Calculations on the reaction Hf(Cp)* → Hf* + (Cp)* on Si-terminated HfSi(210) (axes b < c < a) with rev-vdW-DF2 (remark: this method puts whole depositions too far uphill) yield a ΔE_r (each adsorbed species calculated separately) of 1.49 eV. With DFT-r2SCAN, we obtain for the 12 non-hydroxyl O atoms (those within 4 Å of the defect) at interstitial H (charge +1; as a hydroxyl; nearest metals In at 2.5 Å, In at 2.5 Å, In at 2.7 Å, Zn at 3.0 Å and In at 3.3 Å) in amorphous In-Ga-Zn oxide (In:Ga:Zn = 2:1:2) (remark: not checked against measurements; a learned potential made the glass; without the cell's charged background, about 0.2 eV higher per unit of positive charge) a mean initial-state ΔE_B(O 1s) relative to the same atoms with no defect of 0.11 eV. With r²SCAN-D4//ωB97X-D3(BJ), we obtain for gaseous SbH2(NEt2) (name: (diethylamido)dihydridoantimony) (remark: not checked against measurements; the ion is at best metastable) an adiabatic ionisation potential (AIP) of 7.13 eV, an adiabatic electron affinity (AEA) of -0.02 eV and an anion VDE of 1.11 eV. With DFT-r2SCAN, we obtain for a Ca(Al)-Si(Al) pair in wurtzite AlN [P6₃mc] (charge 0, atom: N with 1 Si at 1.71 Å, 2 Al at 1.87 to 1.89 Å and 1 Ca at 2.23 Å, 1.7 Å from the defect) a N Bader charge q (ground state) of -2.31 e and a change in N Bader charge relative to the perfect crystal of 0.09 e. With harmonic transition-state theory on r²SCAN+rVV10//rev-vdW-DF2, we obtain for the loss of one H atom from adsorbed CH₃CH(CH₃)OH to the Mo(110) surface, leaving CH₃CH(CH₂)OH* and H*, at a CH₂CHCH₂ precoverage of 2.7 per nm² (1.12 nm² surface supercell) (remark: the same calculation in rev-vdW-DF2 missed its lab check on clean surfaces' barriers; may be too fast, as any rise to the separated fragments isn't counted) a log10 k_fwd (s⁻¹) at 200 °C of 2.6, a log10 k_fwd (s⁻¹) at 300 °C of 4.3 and a log10 k_fwd (s⁻¹) at 400 °C of 5.5. Calculations on a single Ru adatom at a close-packed step of Au(100) with r²SCAN+rVV10 (remark: the adatom is metastable, as it's lower once it enters or rearranges the surface) yield an energy at the lower step edge relative to the terrace of -0.261 eV. With DFT-r2SCAN, we obtain for an O atom (bonded to 1 In and 3 Ga; to 1 In and 2 Ga without the defect; 2.97 Å from the defect) at interstitial H (charge -1; as a hydroxyl; nearest metals Ga at 2.3 Å, Ga at 2.5 Å, Ga at 2.6 Å, Ga at 2.7 Å and Ga at 2.9 Å) in amorphous In-Ga oxide (In:Ga = 1:5) (remark: such values missed their lab check; a learned potential made the glass; metals trap two of the electrons, and in HSE06 such forms are almost never as stable as charge +1; includes a lasting rearrangement of the glass) a nuclear quadrupole coupling constant C_Q of ¹⁷O of 3.85 MHz and a quadrupolar asymmetry of 0.43. With HISS, we obtain for an O(C)-Vac(C) pair in 4H-SiC (C h site and C k site, spin polarization 0 μB at q=0, 1 μB at q=-1, metastable atomic arrangement at q=0) (remark: this method missed its lab check) a (0/-1) thermodynamic transition level above the valence band edge of 3.40 eV and a (0/-1) thermodynamic transition level below the conduction band edge of 0.28 eV.